Simulation summary

PbSn$_4$Se$_5$ [I4/mmm, tetragonal], (110)-oriented surface, 9.0 Å film by DFT (r2SCAN) -> mean distance to the nearest neighbour 2.930 Å, distance between the film's outermost nuclei 6.019 Å, shortest distance between two atoms 2.897 Å
hexagonal Rb$_3$Sb by DFT (PBEsol) -> formation energy -0.37 eV/atom
Li$_6$ZnCl$_8$ [Fm-3m, cubic], neutral Cl vacancy (6-fold site), 30-atom cell by DFT (PBEsol) (remark: doubtful) -> theoretical widest gap near the Fermi level 3.531 eV
TaSiC2 [P3m1], (11-20) surface, 6.4 Å film by MACE-MPA-0 (machine-learned potential) -> surface energy 1.69 J/m2
Zn$_2$SSe [R3m, rhombohedral], (11-20)-oriented surface, 7.8 Å film by hybrid DFT (HSE06) -> electron affinity 3.17 eV
In$_6$SbP$_3$As$_2$ [P3m1, trigonal] by DFT (LDA) -> formation energy -0.16 eV/atom
wurtzite GaN [P63mc], (10-10) surface, 5.6 Å film by DFT (PBE) -> surface energy 1.40 J/m2
Ga$_2$AsP [Cm, monoclinic], (010)-oriented surface, 17.6 Å film by HSE06@PBE -> theoretical band gap 1.81 eV; vs experiment: bulk GaP0.5As0.5 (alloy, F-43m): band gap = 2.05 eV
Au$_3$CuSn$_4$ [P-3m1, trigonal], In-for-Sn substitution (next to 3 Au and 3 Cu), 1 in 16 by PBE+D3(BJ) -> density of states within about 0.4 eV of the Fermi level 0.329 states/eV per atom
WN [P63mc], neutral W vacancy, 36-atom cell, N-rich by DFT (r2SCAN) (remark: doubtful: it includes the strain energy of another functional's geometry) -> formation energy 1.51 eV
W$_3$MoSi$_8$ [Cmmm, orthorhombic] by DFT (PBE) -> lattice constant a 4.563 Å, lattice constant b 7.866 Å, lattice constant c 9.127 Å
low quartz (SiO$_2$), (0001)-oriented surface, 10.9 Å film by DFT (LDA) (remark: doubtful: it includes the strain energy of another functional's geometry) -> surface energy 2.55 J/m2; vs experiment: SiO2 (quartz, P3121): mean surface energy = 0.78 J/m² (powder)